{"compound": "Ga vacancy (V_Ga) near the Al2O3/Ga-terminated GaAs(001) interface", "system": "0.8 Å into the GaAs from interface 1, the upper cation-terminated (001) face of GaAs against Al2O3, site bonded to 2 As + 2 O", "method": "DFT-HSE06", "remark": "one site in one model; one charge is only metastable; this method missed its lab check", "trap energy ET − EV for the 0/-1 transition, with respect to the GaAs valence band [eV]": -0.09, "trap level (0/-1) below EC of GaAs [eV]": 1.34, "Et − Ev (0/-1), a-Al2O3 [eV]": 2.67, "(0/-1) charge transition level below the CBM of amorphous Al2O3 [eV]": 2.76, "trap energy ET − EV for the -2/-3 transition, with respect to the GaAs valence band [eV]": 1.28, "trap level (-2/-3) below EC of GaAs [eV]": -0.03}